First-principles data

TiZrHf2S8, freestanding sheet | HSE06 | ionization potential 6.73 eV
SnSi2 (I-4m2, tetragonal), (100) surface, 8.3 Å film, hydrogen-capped | LDA | ionization potential 4.57 eV